DFT results

[r²SCAN+rVV10] InAlTe3 in Cc, at 600 kelvin: ω at 50% κ_ph accumulation = 25 1/cm, ω at 90% κ_ph accumulation = 52 1/cm
[r²SCAN+rVV10] Gd7CoI12 in P1, at 300 kelvin: ω at 50% κ_ph accumulation = 21 1/cm, ω at 90% κ_ph accumulation = 48 1/cm
[r2SCAN] Na4TlIn3O8 in R-3m, at 300 K: ω at 50% κ_ph accumulation = 58 1/cm, ω at 90% κ_ph accumulation = 177 1/cm
[r2SCAN] YAlTiO5 in Pbam, at 600 K: ω at 50% κ_ph accumulation = 91 1/cm, ω at 90% κ_ph accumulation = 378 1/cm
[r2SCAN] Li2CeN2 in P-3m1, at 300 kelvin: ω at 50% κ_ph accumulation = 83 1/cm, ω at 90% κ_ph accumulation = 161 1/cm
[r²SCAN+U] SrZnMnF6 in P312, at 300 kelvin: ω at 50% κ_ph accumulation = 46 1/cm, ω at 90% κ_ph accumulation = 147 1/cm
[r²SCAN+rVV10] Mn2Se3S in Pm, at 300 kelvin: ω at 50% κ_ph accumulation = 67 1/cm, ω at 90% κ_ph accumulation = 115 1/cm
[r²SCAN+rVV10] AmI3 in R-3, at 300 K: ω at 50% κ_ph accumulation = 17 1/cm, ω at 90% κ_ph accumulation = 41 1/cm
[r²SCAN+U] AgMgCrF6 in P-31c, at 600 kelvin: ω at 50% κ_ph accumulation = 57 1/cm, ω at 90% κ_ph accumulation = 296 1/cm
[r2SCAN] NiSi in Pmmn, at 600 K: ω at 50% κ_ph accumulation = 103 1/cm, ω at 90% κ_ph accumulation = 197 1/cm
[r2SCAN] LaAgOSe in P4/nmm, at 300 kelvin: ω at 50% κ_ph accumulation = 113 1/cm, ω at 90% κ_ph accumulation = 377 1/cm
[r²SCAN+U] MnTiTeO6 in P-31c, at 600 kelvin: ω at 50% κ_ph accumulation = 71 1/cm, ω at 90% κ_ph accumulation = 252 1/cm
[r2SCAN] BaCaMg2Si2 in P-3m1, at 300 kelvin: ω at 50% κ_ph accumulation = 49 1/cm, ω at 90% κ_ph accumulation = 232 1/cm
[r2SCAN] RbLiO in Pnma, at 300 K: ω at 50% κ_ph accumulation = 106 1/cm, ω at 90% κ_ph accumulation = 400 1/cm
[r²SCAN+U] MgMnGa2O6 in R3, at 300 kelvin: ω at 50% κ_ph accumulation = 82 1/cm, ω at 90% κ_ph accumulation = 156 1/cm
[r2SCAN] GdBi2O4Cl in P4/mmm, at 300 kelvin: ω at 50% κ_ph accumulation = 60 1/cm, ω at 90% κ_ph accumulation = 303 1/cm
[r2SCAN] MgZnS2 in P-4m2, at 600 K: ω at 50% κ_ph accumulation = 58 1/cm, ω at 90% κ_ph accumulation = 139 1/cm
[r2SCAN] Sr2HfO4 in P42/ncm, at 300 kelvin: ω at 50% κ_ph accumulation = 58 1/cm, ω at 90% κ_ph accumulation = 316 1/cm
[r2SCAN] Ca3Ta2O8 in I41/a, at 600 kelvin: ω at 50% κ_ph accumulation = 46 1/cm, ω at 90% κ_ph accumulation = 285 1/cm
[r2SCAN] NiPt(CN)6 in Fm-3m, at 300 kelvin: ω at 50% κ_ph accumulation = 62 1/cm, ω at 90% κ_ph accumulation = 162 1/cm
[r²SCAN+rVV10] Na3ScBr6 in P-31c, at 300 K: ω at 50% κ_ph accumulation = 22 1/cm, ω at 90% κ_ph accumulation = 100 1/cm
[r2SCAN] monoclinic Cu2SiS3, at 300 kelvin: ω at 50% κ_ph accumulation = 37 1/cm, ω at 90% κ_ph accumulation = 62 1/cm
[r2SCAN] PbTeO3 in P41, at 300 kelvin: ω at 50% κ_ph accumulation = 26 1/cm, ω at 90% κ_ph accumulation = 235 1/cm
[r2SCAN] Ca3WO6 in R-3, at 600 kelvin: ω at 50% κ_ph accumulation = 59 1/cm, ω at 90% κ_ph accumulation = 171 1/cm